Simulation summary

When InCo₄Y [F4̄3m, No. 216] is calculated with PBE, the formation enthalpy is -0.1 eV per atom.

When NbO₂Cl (niobium dioxide chloride) [P2₁/m, No. 11] is calculated with r2SCAN+D4, the formation enthalpy is -2.5 eV per atom.

We ran r2SCAN on La3CuTiS7 [P63] and found that its formation enthalpy is -2.0 eV per atom.

When InLi₃K₂S₄ [Ibam, No. 72] is calculated with r2SCAN, the formation enthalpy is -1.4 eV per atom.

When RhSb [Pnma, No. 62] is calculated with PBEsol, the formation enthalpy is -0.5 eV per atom.

We ran r2SCAN+rVV10 on Pb₃Rh₂ [P3̄m1, No. 164] and found that its formation enthalpy is 0.0 eV per atom.

When MgSb2Te4 [C2/m] is calculated with r2SCAN+rVV10, the formation enthalpy is -0.4 eV per atom.

We ran r2SCAN+rVV10 on In₂BaO₄ [Pnma, No. 62] and found that its formation enthalpy is -2.2 eV per atom.

When Al₃ScSr₄O₁₀ [Pnc2, No. 30] is calculated with r2SCAN, the formation enthalpy is -3.3 eV per atom.

We ran PBE on PtLi [P6₃/mmc, No. 194] and found that its formation enthalpy is -0.6 eV per atom.

When pyrochlore-type tungsten trioxide is calculated with r2SCAN, the formation enthalpy is -2.3 eV per atom. As measured, WO3 (yellow, P21/c) has a formation enthalpy of -840 kJ/mol (298 K).

When ZrScPo₂Te₂ [P2/m, No. 10] is calculated with r2SCAN+rVV10, the formation enthalpy is -1.0 eV per atom.

We ran r2SCAN on PbOs₂Th₂ [Cmmm, No. 65] and found that its formation enthalpy is -0.3 eV per atom.

We ran r2SCAN on CaLa4H14 [I4/m] and found that its formation enthalpy is -0.7 eV per atom.

We ran PBE on ordered Ba₀.₂₅Ca₀.₇₅Au [P4/mmm, No. 123] and found that its formation enthalpy is -0.8 eV per atom.

We ran r2SCAN on ordered Na₀.₅Li₀.₅AlO₂ [R3̄m, No. 166] and found that its formation enthalpy is -2.9 eV per atom.